Calculated properties

Compound	Space group	Case	Functional	Remark	Result
P42/nmc tetragonal ZrO₂ containing 3.12% aluminum and 3.12% tantalum on the metal sites	-	zero pressure, one Zr₃₀AlTaO₆₄ SQS	r2SCAN+rVV10	not checked against measurements	VRH bulk modulus 186 GPa; Hill-averaged shear modulus 60 GPa
amorphous ternary oxide containing indium and gallium in a mole ratio of 1 to 2	-	In atom (bonded to 6 O; 3.71 Å from the defect) at interstitial H (charge -1; as a hydroxyl; nearest metals Ga at 2.4 Å, In at 2.5 Å, In at 2.8 Å, Ga at 2.9 Å and Ga at 3.0 Å)	HSE06 on r2SCAN geometries	such values missed their lab check, which had only other elements; a learned potential made the glass; it may ionize in a larger cell; metals trap two of the electrons, and in HSE06 such forms are almost never as stable as charge +1	¹¹⁵In quadrupolar coupling constant C_Q 172 MHz
a-In–Ga–Zn–O with cation ratio In:Ga:Zn = 1:1:2	-	O atom (bonded to 1 In, 1 Ga and 2 Zn; to 1 In and 3 Zn without the defect; 3.96 Å from the defect) at an O vacancy (charge +2; the missing O was bonded to 2 Ga and 1 Zn; nearest metals Ga at 1.7 Å, Zn at 1.9 Å, Ga at 1.9 Å, Zn at 3.3 Å and In at 3.3 Å)	LAK on r2SCAN geometries	such values missed their lab check; a learned potential made the glass; the structure isn't a minimum in HSE06; includes a lasting rearrangement of the glass	¹⁷O NMR quadrupolar coupling parameter C_Q 1.69 MHz
reaction SiHI3* → SiHI2* + I* on Si-terminated ZrSi2(021) (axes c < a < b)	-	-	optB88-vdW//rev-vdW-DF2	not checked against measurements	Δ_rE for separately adsorbed species -1.74 eV
(1̄11) twin boundary in the monoclinic phase of ZrO₂	-	-	DFT (PBEsol)	from thin grains and few k-points, so it can be tenths of an eV off; the two grains' band edges are offset, which narrows the gap; may depend on the cell's size	E_HOMO − E_VBM,bulk -0.01 eV; lowest unoccupied level relative to the bulk conduction band minimum 0.16 eV
a free-standing (001) film of 3 cation layers cut from anatase (I41/amd) TiO2	-	bare	one-shot HSE06 on r2SCAN+rVV10 orbitals and geometries	this method missed its lab check; the k-mesh can miss a band edge	E_vac − E_VBM(bulk) averaged over both surfaces 7.97 eV
reaction Mo(CH2CHCH2)Cp(CO)2(g) + 1/3 CH3OH(g) → Mo(s) + 8/3 CH2CCH2(g) + 1/3 HCHO(g) + 2 CO(g)	-	-	optB88-vdW//rev-vdW-DF2	this method missed its lab check, putting depositions too far uphill	electronic energy change of the reaction, ΔE 5.80 eV; Δ_rG at 200 °C, p_i = 1 bar for every gas 2.49 eV; Δ_rG at 300 °C, p_i = 1 bar for every gas 1.88 eV; Δ_rG at 400 °C, p_i = 1 bar for every gas 1.28 eV
fluorinated alpha-Al₂O₃(0001), 10.2 F/nm²	-	reaction AlBr* + 2 F* → Al vacancy + AlF2Br(g) at a top Al atom (originally bonded to 3 F and 3 O), rebuilt surface, 1.37 nm² simulation cell	r2SCAN+rVV10	not checked against measurements; the starting site has a lower form; the surface has many rebuilt forms, and lower ones may exist	energy cost of releasing the etch product from the surface into the gas phase 4.66 eV
C	Fd-3m	Pd migration by the interstitial mechanism, path: the lowest for long-range travel, charge 0	DFT (r2SCAN)	a rival form or path lies close; this method missed its lab check	migration barrier at a hydrostatic volumetric strain of -1.5% 4.172 eV; migration barrier at a hydrostatic volumetric strain of +1.5% 4.166 eV; lowest migration barrier over all orientations with uniaxial stress along [110] giving -1% strain 3.931 eV; lowest migration barrier over all orientations with uniaxial stress along [110] giving +1% strain 4.142 eV
methylated a-SiO₂ (SiOCH model) with 2.8 Si-CH₃ and 1.4 OH per nm²	-	reaction OH* + tBuCOOH → O2CtBu* + H2O (tBuCOOH = pivalic acid), 1.45 nm² periodic slab model	r2SCAN+rVV10	one patch of a glass that a learned potential made; the slab may have a lower form	d_TS(H–O) of the bond formed in the reaction 0.99 Å; d_TS(Si–O) of the bond formed in the reaction 1.67 Å; O–H separation at the saddle point for the bond that breaks 1.65 Å; Si–O separation at the saddle point for the bond that breaks 2.28 Å; lower limit of the transition-state imaginary frequency 96 cm⁻¹; zero-point vibrational energy (ZPVE) correction to the transition-state energy vs separated reactants 0.03 eV
Ti₂C	Fd3̄m	-	r2SCAN+rVV10//rev-vdW-DF2	not checked against measurements	harmonic formation enthalpy at 298 K -0.787 eV/atom
(1̄11)-oriented monoclinic HfO₂ after surface hydroxylation (2.3 × 10¹⁴ terminal and 2.3 × 10¹⁴ bridging OH groups/cm²)	-	surface Hf atom (bonded to 6 O, and to C of the adsorbate; 1.9 Å below the adsorbate-free surface's top heavy atom) beside intact adsorbed CO, 0.76 nm⁻² coverage	PBEsol ΔSCF on r2SCAN+rVV10 geometries	its lab check passed, but had no case like this; less sure for a transition metal in a compound	XPS chemical shift of Hf 4f7/2 from the substrate component -0.15 eV